Simulation summary

orthorhombic YNiSi3 (Cmmm) by DFT (PBE) => electronic DOS in a window of about ±0.2 eV centered on the Fermi energy 0.270 states/eV per atom
tetragonal RuCoSi2 (P4/mmm) by DFT (PBEsol) => electronic DOS in a window of about ±0.2 eV centered on the Fermi energy 0.441 states/eV per atom, average electron speed at the Fermi level 4.048 10⁵ m/s
Zr3CN2 (P-3m1), (10-10) surface, 8.5 Å film by DFT (PBE) (remark: doubtful) => electronic DOS in a window of about ±0.2 eV centered on the Fermi energy 0.343 states/eV per atom
trigonal PbGeSi4 (P3m1) by DFT (PBE) => electronic DOS in a window of about ±0.2 eV centered on the Fermi energy 0.123 states/eV per atom
monoclinic AgAl3 (010) (C2/m), 5.9-Å-thick slab by PW91 => electronic DOS in a window of about ±0.2 eV centered on the Fermi energy 0.612 states/eV per atom
PtSn, thin (10-10)-oriented layer, approximately 7 Å thick by DFT (r2SCAN) => electronic DOS in a window of about ±0.2 eV centered on the Fermi energy 0.435 states/eV per atom
InAlCO (P3m1) by DFT (PBE) => electronic DOS in a window of about ±0.2 eV centered on the Fermi energy 0.136 states/eV per atom
Al3Co, thin (111)-oriented layer, approximately 11 Å thick by DFT (PBE) => electronic DOS in a window of about ±0.2 eV centered on the Fermi energy 0.470 states/eV per atom
PdNiGeSi, thin (100)-oriented layer, slab thickness of about 8 Å, indexed in the ordered cell, Ge atoms nearest the surface replaced with Pt by DFT (PBE) => electronic DOS in a window of about ±0.2 eV centered on the Fermi energy 0.532 states/eV per atom
HfTiGeSi3, thin (100)-oriented layer, slab thickness of about 9 Å, indexed in the ordered cell, Ge atoms nearest the surface replaced with Pt by DFT (r2SCAN) => electronic DOS in a window of about ±0.2 eV centered on the Fermi energy 0.501 states/eV per atom
Li2MnCoAs2 (P-4m2), (001) surface, 18.7 Å film by DFT (PBE) (remark: doubtful) => electronic DOS in a window of about ±0.2 eV centered on the Fermi energy 0.564 states/eV per atom, electron spin polarization in an energy window around EF -16.68 %, largest atomic spin magnetic moment 2.297 μB
GePbCSn (R3m) by PBE+D3(BJ) => electronic DOS in a window of about ±0.2 eV centered on the Fermi energy 0.191 states/eV per atom
TiPt3, thin (111)-oriented layer, around 9 angstroms thick, outermost platinum swapped out for palladium by DFT (PBEsol) => electronic DOS in a window of about ±0.2 eV centered on the Fermi energy 0.575 states/eV per atom
cubic Pd3In (111) (Pm-3m), 9.1-Å-thick slab by DFT (PBE) => electronic DOS in a window of about ±0.2 eV centered on the Fermi energy 0.758 states/eV per atom
hexagonal TiMoN2 (11-20) (P-6m2), 5.2-Å-thick slab by RPBE => electronic DOS in a window of about ±0.2 eV centered on the Fermi energy 0.695 states/eV per atom
PdCoO2 delafossite (11-20), 8.6-Å-thick slab by DFT (LDA) => electronic DOS in a window of about ±0.2 eV centered on the Fermi energy 0.584 states/eV per atom